First-principles data

Formula	Space group	System	Functional	Remark	Result	lab value
K2RhF6	P-3m1	neutral H interstitial, 27-atom cell	vdW-DF-C09	-	density of states within about 0.4 eV of the Fermi level 0.570 states/eV per atom; spin polarisation near the Fermi level -38.59 %; net spin moment of the cell 2 μB; largest spin moment on one atom 0.547 μB	-
Ru2CoNi (110)	Pmmm, No. 47	6.3 Å film	GGA-PBE	doubtful	net magnetic moment 0.29 μB per atom	-
SnGeSb4Te8	C2/m	sheet, 2 layers	LDA	-	ionization potential 4.86 eV	-
Mg2Cd3ZnO6	C2/m, No. 12	-	AM05	-	theoretical band gap 0.59 eV	-
TiWSi4	F222, No. 22	-	rev-vdW-DF2	-	density of states within about 0.4 eV of the Fermi level 0.329 states/eV per atom	-
CsSc3Au2Te6 (110)	C2/m, No. 12	8.0 Å film	optB88-vdW	-	ionization potential 4.97 eV	-
In2TeSe	R3m, No. 160	ultrathin sheet, 3 layers	HSE06@PBE	-	theoretical smallest direct gap 1.090 eV	-
CoAl2	P-3m1	(11-20) surface, 6.9 Å film	BLYP	-	net magnetic moment 0.29 μB per atom	-
Ta2Nb3N5 (100)	C2, No. 5	10.3 Å film	GGA-PBE	-	surface energy 3.01 J/m²	-
Cd5S2Se2Te (100)	I-4m2, No. 119	6.5 Å film	GGA-PBEsol	-	surface energy 0.37 J/m²	-
InGaAl2O6	Cm, No. 8	-	GGA-PBEsol	-	volume 10.8 Å³ per atom	-
1T-SnSe2	-	ultrathin sheet, 1 layer	PBEsol+D3	-	theoretical band gap 0.78 eV	bulk SnSe2 (CdI2 type, P-3m1): band gap = 1.03 eV (single crystal, 77 K, indirect, forbidden transitions, phonon energy ignored, optical absorption edge)
cubic ZnS	-	Br incorporated on the S sublattice, 3.7% Br	GGA-PBEsol	-	lattice constant a 5.390 Å; mean distance from the doped site to its 4 nearest neighbours 2.611 Å; change in volume per atom 1.975 %	-
pyrochlore Lu2Zr2O7	-	-	PW91	-	hole mass (harmonic mean over directions) 1.211 m_e	-
brownmillerite Sr2In2O5	Ima2, No. 46	-	LDA	doubtful: it includes the strain energy of another functional's geometry	formation energy -2.39 eV per atom	-
HfTiSi4	Amm2	-	MACE-MPA-0 (machine-learned potential)	-	lowest optical phonon at the zone centre (negative if imaginary) 131.2 cm⁻¹	-
Sn3Ge3N8	R3	neutral Ge-on-Sn antisite, 28-atom cell	PBE0@PBE	-	theoretical widest gap near the Fermi level 2.083 eV; theoretical gap between filled and empty levels 2.083 eV	-
sinoite (Si2N2O)	-	(110) surface plane, 4.7 Å film	RPBE	-	ionization potential 6.68 eV	-
Ge7Si5	P3m1	Bi substituting for Si (site 4 of 5), 1 in 15	HSE03	-	theoretical widest gap near the Fermi level 0.290 eV; largest spin moment on one atom 0.054 μB	-
wurtzite GaN	P63mc	-	GGA-PBEsol	-	theoretical widest gap near the Fermi level 1.770 eV; theoretical gap between filled and empty levels 1.770 eV	band gap = 3.44 eV (wurtzite, 300 K)
MoN	Amm2, No. 38	Nb incorporated on the Mo sublattice, under -3% of biaxial strain in the (10-10) plane, 1 in 16	GGA-PBEsol	-	density of states within about 0.4 eV of the Fermi level 0.501 states/eV per atom	-
HfZrS4	C2/m, No. 12	ultrathin sheet, 1 layer	r2SCAN+D3(BJ)	-	electron affinity 5.21 eV	-
HfZr2N3	I4/mmm	(001) surface, 13.6 Å film	GGA-PBEsol	-	mean distance to the nearest neighbour 2.213 Å; distance between the film's outermost nuclei 11.39 Å; shortest distance between two atoms 2.129 Å	-
hexagonal La2O3 (001)	P-3m1, No. 164	18.1 Å film	GGA-PBEsol	-	surface energy 0.77 J/m²	-